Simulation summary

Experiment gives TiO2 (brookite, Pbca) a mean surface energy of 1 J/m² (calorimetry). Within DFT (PBE), the (010) surface of brookite TiO2 [Pbca] (9.3 Å film) is found to have a surface energy of 0.8 J/m². C2 Si1 Ta1 [P6₃mc, hexagonal] was studied in MACE-MPA-0 (machine-learned potential) (remark: without LO-TO splitting), where its highest zone-center phonon equals 621 cm⁻¹. Al1 Ga1 Sb2 [Cm, monoclinic] was studied in DFT (PBE), where its bulk modulus equals 47 GPa. Within DFT (PBE), a Ga substitutional on Si in Ge1 Si1 W1 [I4mm, tetragonal] (substituted fraction x = 1/9) is found to have a substitution energy of 0.3 eV. Within r2SCAN meta-GGA, the (0001) surface of C40 VSi2 [P6222] (8.4 Å film) (remark: doubtful: it includes the strain energy of another functional's geometry) is found to have a surface energy of 2.1 J/m². Within PW91, L12 Ni₃Fe(1 1 1) (8.1 Å thick layer) (remark: doubtful: it includes the strain energy of another functional's geometry) is found to have a surface energy of 2.0 J/m². Within PET-OMAD-S (machine-learned potential), Al1 Ga1 In2 S2 Te2 [C2, monoclinic] (remark: doubtful: the cell and its end members may not have kept one structure) is found to have an energy of mixing from InGaSTe and InAlSTe in the C2 structure of 66.45 meV/atom. Li2HOI [Pnma] was studied in PBE+D4 (remark: doubtful: it includes the strain energy of another functional's geometry), where its formation energy equals -1.6 eV per atom. Within DFT (PBEsol), a neutral Mo vacancy in La2TiMoN4 [P-6m2] (32-atom cell) is found to have a density of states within about 0.4 eV of the Fermi level of 0.362 states/eV per atom. C1 Si3(112̄0) [R3m, rhombohedral] (13.2 Å thick layer) was studied in r2SCAN meta-GGA, where its work function equals 4.8 eV. CoAl6 [R-3m] was studied in DFT-LDA, where its lattice constant a equals 2.792 Å and its lattice constant c equals 45.56 Å. Within DFT (PBEsol), an O substitutional on C in hafnium carbide [I4/mmm, tetragonal] (+1% biaxial strain in the (001) plane, 1/16 doping) is found to have a lattice constant a of 3.289 Å, a lattice constant c of 4.582 Å, a mean distance from the doped site to its 6 nearest neighbours of 2.363 Å and a change in volume per atom of -0.102 %. Within r2SCAN+rVV10, a 2D slab of rhombohedral chromium tribromide (thickness 1 layer) is found to have a mean distance to the nearest neighbour of 2.504 Å, a height between the outermost atoms of 2.873 Å and a lattice constant a of 6.333 Å. Within r2SCAN+rVV10, the (100) surface of RuC2 [Pmmn] (3.8 Å film) is found to have a density of states within about 0.2 eV of the Fermi level of 0.794 states/eV per atom. Within DFT (PBEsol), Hf1 Si6 Ta2(0 0 1) [C222, orthorhombic] (19.9 Å thick layer) is found to have a mean distance to the nearest neighbour of 2.588 Å, a distance between the film's outermost nuclei of 17.88 Å and a shortest distance between two atoms of 2.551 Å. Within DFT (PBEsol), the (010) surface of Al2GeSiO7 [Cm] (7.9 Å film) is found to have a computed band gap of 2.9 eV. N3 Sc2 Y1(0 0 1) [Immm, orthorhombic] (9.8 Å thick layer) was studied in HSEsol, where its computed smallest direct gap equals 1.139 eV. Within DFT (PBEsol), Pd4 Sn4 Ti3 Zr1 [P4̄3m, cubic] is found to have a volume of 20 Å³ per atom. Within DFT (PBEsol), a neutral Hf monovacancy in Hf3 N8 Si3 [R3, rhombohedral] (vs. pure elements, 28 atoms/cell) is found to have a formation energy of 11.4 eV. Within r2SCAN+rVV10, Al1 B1 N2(112̄0) [P3m1, trigonal] (5.7 Å thick layer) is found to have an ionization energy of 5.3 eV. A 2D slab of Ge6 Pb2 S3 Se5 was studied in HSE06 hybrid DFT, where its electron affinity equals 3.7 eV. Within DFT-LDA, Ge2 Ni3 Ru5 Si2 [Pm, monoclinic] (remark: doubtful: it includes the strain energy of another functional's geometry) is found to have a formation energy of -0.3 eV per atom. Within r2SCAN meta-GGA, Al1 As1 Ga1 N1(112̄0) [P3m1, trigonal] (10.8 Å thick layer) is found to have an electron affinity of 4.6 eV. Experimentally, Al0.2Ga0.8As (alloy, F-43m) has a band gap of 1.76 eV (film, low temperature, -400 mV bias, photocurrent onset). Al1 As5 Ga4(0 1 0) [Cm, monoclinic] (4.1 Å thick layer) was studied in HSE06@PBE, where its computed smallest direct gap equals 2.400 eV.